{"formula": "4H-silicon carbide", "case": "S on the C site, 4H, hexagonal carbon site, +2 charge state, defect density 1e20 cm⁻³, electron-phonon scattering neglected", "xc": "PBEsol (partly with r2SCAN force constants) + T-matrix and Boltzmann transport", "remark": "the same calculation in r2SCAN missed its lab check on dopants that give free carriers", "average phonon-defect relaxation rate 1/τ at 2 THz, mass mismatch only [ns⁻¹]": 0.043, "average phonon-defect relaxation rate 1/τ at 3 THz, mass mismatch only [ns⁻¹]": 0.24, "average phonon-defect relaxation rate 1/τ at 4 THz, mass mismatch only [ns⁻¹]": 0.85, "average phonon-defect relaxation rate 1/τ at 6 THz, mass mismatch only [ns⁻¹]": 7.0, "average phonon-defect relaxation rate 1/τ at 8 THz, mass mismatch only [ns⁻¹]": 35, "average phonon-defect relaxation rate 1/τ at 12 THz, mass mismatch only [ns⁻¹]": 17}
{"formula": "c-indium oxide", "case": "Fe on the In site, In site with S6 symmetry, neutral charge state, 5 unpaired electrons, defect concentration 1×10²⁰ cm⁻³", "xc": "HSE06 (partly with r2SCAN force constants) + T-matrix and Boltzmann transport", "remark": "the same calculation in r2SCAN missed its lab check; leaves out scattering by the defect's spin or reorientation", "average phonon-defect relaxation rate 1/τ at 0.5 THz, mass mismatch only [ns⁻¹]": 0.0038, "average phonon-defect relaxation rate 1/τ at 1 THz, mass mismatch only [ns⁻¹]": 0.059, "average phonon-defect relaxation rate 1/τ at 1.5 THz, mass mismatch only [ns⁻¹]": 0.29, "average phonon-defect relaxation rate 1/τ at 2 THz, mass mismatch only [ns⁻¹]": 0.98, "average phonon-defect relaxation rate 1/τ at 3 THz, mass mismatch only [ns⁻¹]": 9.6, "average phonon-defect relaxation rate 1/τ at 4 THz, mass mismatch only [ns⁻¹]": 22}
{"formula": "aluminum nitride", "case": "P on the Al site, N_defect = 1E+20 cm-3, zero defect charge", "xc": "r2SCAN + T-matrix and Boltzmann transport", "remark": "this method missed its lab check", "average phonon-defect relaxation rate 1/τ at 2 THz, mass mismatch only [ns⁻¹]": 0.0025, "average phonon-defect relaxation rate 1/τ at 3 THz, mass mismatch only [ns⁻¹]": 0.014, "average phonon-defect relaxation rate 1/τ at 4 THz, mass mismatch only [ns⁻¹]": 0.047, "average phonon-defect relaxation rate 1/τ at 6 THz, mass mismatch only [ns⁻¹]": 0.37, "average phonon-defect relaxation rate 1/τ at 8 THz, mass mismatch only [ns⁻¹]": 2.5, "average phonon-defect relaxation rate 1/τ at 12 THz, mass mismatch only [ns⁻¹]": 2.9}
{"formula": "wurtzite ZnO", "sg": "P63mc", "case": "As on O's site, neutral, 1 unpaired electron, 1e20 defects/cm³", "xc": "PBEsol (partly with r2SCAN force constants) + T-matrix and Boltzmann transport", "remark": "the same calculation in r2SCAN missed its lab check; leaves out scattering by the defect's spin or reorientation; sensitive to a small gap between the defect's levels", "average phonon-defect relaxation rate 1/τ at 1.5 THz, mass mismatch only [ns⁻¹]": 0.92, "average phonon-defect relaxation rate 1/τ at 2 THz, mass mismatch only [ns⁻¹]": 3.8, "average phonon-defect relaxation rate 1/τ at 3 THz, mass mismatch only [ns⁻¹]": 13, "average phonon-defect relaxation rate 1/τ at 4 THz, mass mismatch only [ns⁻¹]": 7.5}
{"formula": "β-Ga2O3", "sg": "C2/m", "case": "Mg on Ga's site, octahedral Ga site, charge -1, no free-carrier scattering, 1e20 defects/cm³", "xc": "HSE06 (partly with r2SCAN force constants) + T-matrix and Boltzmann transport", "remark": "the same calculation in r2SCAN missed its lab check on dopants that give free carriers; the longest shear waves are probably too slow", "average phonon-defect relaxation rate 1/τ at 1 THz, mass mismatch only [ns⁻¹]": 0.032}
{"formula": "BN", "sg": "F-43m", "case": "P on N's site, neutral, 1e20 defects/cm³", "xc": "r2SCAN + T-matrix and Boltzmann transport", "remark": "this method missed its lab check", "average phonon-defect relaxation rate 1/τ at 3 THz, mass mismatch only [ns⁻¹]": 0.043, "average phonon-defect relaxation rate 1/τ at 4 THz, mass mismatch only [ns⁻¹]": 0.14, "average phonon-defect relaxation rate 1/τ at 6 THz, mass mismatch only [ns⁻¹]": 0.89, "average phonon-defect relaxation rate 1/τ at 8 THz, mass mismatch only [ns⁻¹]": 3.8, "average phonon-defect relaxation rate 1/τ at 12 THz, mass mismatch only [ns⁻¹]": 49, "average phonon-defect relaxation rate 1/τ at 16 THz, mass mismatch only [ns⁻¹]": 75}
{"formula": "C", "sg": "Fd-3m", "case": "S on C's site, charge +2, no free-carrier scattering, 1e20 defects/cm³", "xc": "r2SCAN + T-matrix and Boltzmann transport", "remark": "this method missed its lab check on dopants that give free carriers", "average phonon-defect relaxation rate 1/τ at 4 THz, mass mismatch only [ns⁻¹]": 0.13, "average phonon-defect relaxation rate 1/τ at 6 THz, mass mismatch only [ns⁻¹]": 0.80, "average phonon-defect relaxation rate 1/τ at 8 THz, mass mismatch only [ns⁻¹]": 3.3, "average phonon-defect relaxation rate 1/τ at 12 THz, mass mismatch only [ns⁻¹]": 47, "average phonon-defect relaxation rate 1/τ at 16 THz, mass mismatch only [ns⁻¹]": 130, "average phonon-defect relaxation rate 1/τ at 24 THz, mass mismatch only [ns⁻¹]": 64}
{"formula": "indium phosphide", "case": "Fe on the In site, neutral defect with 5 unpaired electrons, concentration 1 × 10²⁰ cm⁻³", "xc": "PBEsol (partly with r2SCAN force constants) + T-matrix and Boltzmann transport", "remark": "the same calculation in r2SCAN missed its lab check; leaves out scattering by the defect's spin or reorientation", "average phonon-defect relaxation rate 1/τ at 0.5 THz, mass mismatch only [ns⁻¹]": 0.015, "average phonon-defect relaxation rate 1/τ at 1 THz, mass mismatch only [ns⁻¹]": 0.32, "average phonon-defect relaxation rate 1/τ at 1.5 THz, mass mismatch only [ns⁻¹]": 2.9, "average phonon-defect relaxation rate 1/τ at 2 THz, mass mismatch only [ns⁻¹]": 20, "average phonon-defect relaxation rate 1/τ at 3 THz, mass mismatch only [ns⁻¹]": 45}
{"formula": "alpha-Al2O3", "sg": "R-3c", "case": "Sr on Al's site, charge -1, Sr relaxed off the site, no free-carrier scattering, 1e20 defects/cm³", "xc": "HSE06 (partly with r2SCAN force constants) + T-matrix and Boltzmann transport", "remark": "the same calculation in r2SCAN missed its lab check on dopants that give free carriers", "average phonon-defect relaxation rate 1/τ at 2 THz, mass mismatch only [ns⁻¹]": 0.46, "average phonon-defect relaxation rate 1/τ at 3 THz, mass mismatch only [ns⁻¹]": 3.4, "average phonon-defect relaxation rate 1/τ at 4 THz, mass mismatch only [ns⁻¹]": 20, "average phonon-defect relaxation rate 1/τ at 6 THz, mass mismatch only [ns⁻¹]": 200, "average phonon-defect relaxation rate 1/τ at 8 THz, mass mismatch only [ns⁻¹]": 82, "average phonon-defect relaxation rate 1/τ at 12 THz, mass mismatch only [ns⁻¹]": 40}
{"formula": "silicon", "case": "Ir on a lattice site, charge 0, 1 unpaired e⁻, defect conc. 1E20/cm³", "xc": "r2SCAN + T-matrix and Boltzmann transport", "remark": "this method missed its lab check; leaves out scattering by the defect's spin or reorientation; rough, as its electronic state depends on the k-points", "average phonon-defect relaxation rate 1/τ at 1 THz, mass mismatch only [ns⁻¹]": 1.2, "average phonon-defect relaxation rate 1/τ at 1.5 THz, mass mismatch only [ns⁻¹]": 11, "average phonon-defect relaxation rate 1/τ at 2 THz, mass mismatch only [ns⁻¹]": 120, "average phonon-defect relaxation rate 1/τ at 3 THz, mass mismatch only [ns⁻¹]": 160, "average phonon-defect relaxation rate 1/τ at 4 THz, mass mismatch only [ns⁻¹]": 77, "average phonon-defect relaxation rate 1/τ at 6 THz, mass mismatch only [ns⁻¹]": 74}
{"formula": "indium gallium zinc oxide", "sg": "R3m, #160", "case": "La on the Ga site, modeled as ordered, uncharged defects at 1E20/cm³", "xc": "HSE06 (partly with r2SCAN force constants) + T-matrix and Boltzmann transport", "remark": "the same calculation in r2SCAN missed its lab check; the real, disordered material conducts heat much less well", "average phonon-defect relaxation rate 1/τ at 0.5 THz, mass mismatch only [ns⁻¹]": 0.0053, "average phonon-defect relaxation rate 1/τ at 1 THz, mass mismatch only [ns⁻¹]": 0.089, "average phonon-defect relaxation rate 1/τ at 1.5 THz, mass mismatch only [ns⁻¹]": 0.53, "average phonon-defect relaxation rate 1/τ at 2 THz, mass mismatch only [ns⁻¹]": 1.9, "average phonon-defect relaxation rate 1/τ at 3 THz, mass mismatch only [ns⁻¹]": 3.8, "average phonon-defect relaxation rate 1/τ at 4 THz, mass mismatch only [ns⁻¹]": 36}
{"formula": "wurtzite beryllium oxide", "case": "Sb on the Be site, charge state +1, free-carrier scattering neglected, defect concentration 1 × 10²⁰ cm⁻³", "xc": "PBEsol (partly with r2SCAN force constants) + T-matrix and Boltzmann transport", "remark": "the same calculation in r2SCAN missed its lab check on dopants that give free carriers", "average phonon-defect relaxation rate 1/τ at 3 THz, mass mismatch only [ns⁻¹]": 30, "average phonon-defect relaxation rate 1/τ at 4 THz, mass mismatch only [ns⁻¹]": 470, "average phonon-defect relaxation rate 1/τ at 6 THz, mass mismatch only [ns⁻¹]": 120, "average phonon-defect relaxation rate 1/τ at 8 THz, mass mismatch only [ns⁻¹]": 55, "average phonon-defect relaxation rate 1/τ at 12 THz, mass mismatch only [ns⁻¹]": 55, "average phonon-defect relaxation rate 1/τ at 16 THz, mass mismatch only [ns⁻¹]": 69}
{"formula": "zinc-blende GeSi", "sg": "F-43m", "case": "C on Ge's site, ordered model, neutral, 1e20 defects/cm³", "xc": "HSE06 (partly with r2SCAN force constants) + T-matrix and Boltzmann transport", "remark": "the same calculation in r2SCAN missed its lab check; the real, disordered material conducts heat much less well", "average phonon-defect relaxation rate 1/τ at 0.5 THz, mass mismatch only [ns⁻¹]": 0.0064, "average phonon-defect relaxation rate 1/τ at 1 THz, mass mismatch only [ns⁻¹]": 0.10, "average phonon-defect relaxation rate 1/τ at 1.5 THz, mass mismatch only [ns⁻¹]": 0.51, "average phonon-defect relaxation rate 1/τ at 2 THz, mass mismatch only [ns⁻¹]": 1.7, "average phonon-defect relaxation rate 1/τ at 3 THz, mass mismatch only [ns⁻¹]": 14, "average phonon-defect relaxation rate 1/τ at 4 THz, mass mismatch only [ns⁻¹]": 57}
{"formula": "aluminum arsenide", "case": "O on the As site, off-centre O configuration, q = -1, n_def = 1 × 10^20 cm^-3, phonon–electron scattering omitted", "xc": "PBEsol (partly with r2SCAN force constants) + T-matrix and Boltzmann transport", "remark": "the same calculation in r2SCAN missed its lab check on dopants that give free carriers", "average phonon-defect relaxation rate 1/τ at 0.5 THz, mass mismatch only [ns⁻¹]": 0.012, "average phonon-defect relaxation rate 1/τ at 1 THz, mass mismatch only [ns⁻¹]": 0.20, "average phonon-defect relaxation rate 1/τ at 1.5 THz, mass mismatch only [ns⁻¹]": 1.1, "average phonon-defect relaxation rate 1/τ at 2 THz, mass mismatch only [ns⁻¹]": 4.3, "average phonon-defect relaxation rate 1/τ at 3 THz, mass mismatch only [ns⁻¹]": 35, "average phonon-defect relaxation rate 1/τ at 4 THz, mass mismatch only [ns⁻¹]": 83}
{"formula": "indium arsenide", "case": "N on the As site, N_defect = 1E+20 cm-3, zero defect charge", "xc": "r2SCAN + T-matrix and Boltzmann transport", "remark": "this method missed its lab check; the host's gap nearly or wholly closes in this functional", "average phonon-defect relaxation rate 1/τ at 0.5 THz, mass mismatch only [ns⁻¹]": 0.017, "average phonon-defect relaxation rate 1/τ at 1 THz, mass mismatch only [ns⁻¹]": 0.36, "average phonon-defect relaxation rate 1/τ at 1.5 THz, mass mismatch only [ns⁻¹]": 4.0, "average phonon-defect relaxation rate 1/τ at 2 THz, mass mismatch only [ns⁻¹]": 7.8}